CuBr:Li (N_Li = 10^15.1 cm⁻³, T_growth = 200 °C, anion share = 1) by VASP (PBEsol with hybrid band edges) (remark: a lower limit) => log10 of the solid solubility limit in atoms/cm³ 21.50